First-principles data

Task: estimate the r²SCAN+rVV10 result for SnGeSb2Se5 (R3m).
Answer: volume 26.6 Å³/atom